First-principles data

Ag₂CuAsTe₄ (space group I-4), biaxial ε_∥ = +2%, (110) plane by PBEsol+D3(BJ) → electronic DOS in a window of about ±0.2 eV centered on the Fermi energy 0.356 states/eV per atom
Co₂ZrGe₂ (space group I4/mmm), biaxial ε_∥ = -0.8%, (110) plane by r2SCAN+rVV10 → electronic DOS in a window of about ±0.2 eV centered on the Fermi energy 0.522 states/eV per atom, elastic strain energy 2.107 meV per atom, ⟨σ_∥⟩ (tension positive) -3.019 GPa
Pd₄CuIn₃ (space group P4/mmm), in the Pd₄CuAl₃ lattice by HSE06 hybrid DFT → electronic DOS in a window of about ±0.2 eV centered on the Fermi energy 0.252 states/eV per atom
Li₂Pb (space group Cmcm) by DFT (PBEsol) → electronic DOS in a window of about ±0.2 eV centered on the Fermi energy 0.276 states/eV per atom